Simulation summary

Q: What does HSE06+D3(BJ)-ATM give for Ba2CaMoO6 (I4/m, #87)?
A: The calculated widest gap near the Fermi level is 3.538 eV and the calculated gap between filled and empty levels is 3.538 eV.

Task: estimate the LDA result for the (11-20) face of YInTeSe (R3m, #160) (thickness t = 6.3 Å).
Answer: electron affinity 3.35 eV

Task: estimate the PBE+D3 result for the (100) surface of Si2CGe (Pmn21) (9.9 Å film) (remark: doubtful: it includes the strain energy of another functional's geometry).
Answer: surface energy 0.68 J/m²

Q: What does r2SCAN+D3(BJ) give for the Si_Al defect in Al2GaB3N3P3 (P-62m, #189) (1/6 substitution) (remark: doubtful: it includes the strain energy of another functional's geometry)?
A: The substitution energy is 0.15 eV.